Calculated properties

| Crystal | Symmetry | Case | measured | Method | Remark | Result |
|---|---|---|---|---|---|---|
| Sr2MgH6 | P-3m1 | - | - | r2SCAN | - | volumetric mass density 3.15 g cm⁻³; decomposition energy ΔEd (compound minus competing phases) 5 meV atom⁻¹; E_coh per atom 2.69 eV atom⁻¹ |
| cubic Cs2GdYCl6 (cesium gadolinium yttrium chloride) | Fm-3m | - | - | r2SCAN | - | net magnetization 0.00 μ_B/atom |
| tetragonal TbOs2SiB | I4mm | - | - | PBE | 4f moments left out | net magnetization 0.00 μ_B/atom |
| tetragonal TlBi2O4Br | P4/nbm | - | - | r2SCAN+rVV10 | - | net magnetization 0.00 μ_B/atom |
| monoclinic NaH2AsO4 | P21/c | - | - | r2SCAN+rVV10 | - | theoretical lowest direct bandgap 2.79 eV |
| delta-Mn2GeO4 | - | - | density = 5.68 g/cm³ (δ, Sr2PbO4 type, X-ray density) | r2SCAN+U | - | volumetric mass density 5.66 g cm⁻³; decomposition energy ΔEd (compound minus competing phases) 17 meV atom⁻¹ |
| trigonal Sr3MgTa2O9 (strontium magnesium tantalum oxide) | P-3m1 | - | - | r2SCAN | - | enthalpy of formation -3.31 eV atom⁻¹ |
| cubic Mn6ZnSiC2 | Fm-3m | - | - | r2SCAN | - | net magnetization 0.00 μ_B/atom |
| orthorhombic Ba5IrGeBi | Fmmm | - | - | r2SCAN | - | V/N 38.0 Å^3/atom |
| triclinic Li2Ti3O6 (lithium titanium oxide) | P-1 | - | - | r2SCAN | - | volumetric mass density 3.96 g cm⁻³; E_coh per atom 6.12 eV atom⁻¹; D(EF) 0.165 per eV per atom |
| In2TeS | Pmmn | - | - | r2SCAN+rVV10 | - | modulus of rigidity 13 GPa; elastic modulus 32 GPa |
| tetragonal CoI6 (cobalt iodide) | I-4 | - | - | r2SCAN+U | the magnetic order is undecided | net magnetization 0.43 μ_B/atom |
| monoclinic Cs9GdTe6 (cesium gadolinium telluride) | Cm | - | - | PBE | - | V/N 63.0 Å^3/atom |
| hexagonal intermetallic CoNi | P63/mmc | - | - | PBE | - | volumetric mass density 8.96 g cm⁻³; decomposition energy ΔEd (compound minus competing phases) 28 meV atom⁻¹; E_coh per atom 4.88 eV atom⁻¹; D(EF) 1.19 per eV per atom |
| orthorhombic LiAsTeS | Pmc21 | - | - | r2SCAN+D4 | - | V/N 24.1 Å^3/atom |
| tetragonal Gd2Sb (gadolinium antimonide) | I4/mmm | - | - | r2SCAN | - | bulk elastic modulus 60 GPa |
| tetragonal KB(OH)4 | I41/a | - | - | r2SCAN+rVV10 | - | V/N 9.1 Å^3/atom |
| orthorhombic Fe3Se5S | Pmn21 | - | - | r2SCAN | - | theoretical Eg 0.85 eV |
| cubic intermetallic Rh2FeGa | Fm-3m | - | - | PBE | - | enthalpy of formation -0.42 eV atom⁻¹ |
| hexagonal Zr5Al3B (zirconium aluminum boride) | P63/mcm | compare: mixture | - | PBEsol against the same mixture | - | PBEsol energy relative to the mixture of competing phases 62 meV atom⁻¹ |
| Li5Be2N3 | P-1 | - | - | r2SCAN | - | V/N 9.0 Å^3/atom |
| MnRhH2 | R-3m | - | - | r2SCAN | - | volumetric mass density 7.88 g cm⁻³; E_coh per atom 3.47 eV atom⁻¹; D(EF) 0.26 per eV per atom |
| K3Sc3Zr2O10 | C2/m | - | - | r2SCAN+rVV10 | - | theoretical lowest direct bandgap 4.63 eV |
| trigonal Mn2Sb2O7 | P3121 | - | - | r2SCAN+U | - | volumetric mass density 5.89 g cm⁻³; decomposition energy ΔEd (compound minus competing phases) 21 meV atom⁻¹ |